crystal & space group & method & remark & volume per atom [Å³ per atom] \\
\hline
NpAl$_{3}$ & Pm$\bar{3}$m & DFT (LDA) & not the ground state & 18.2 \\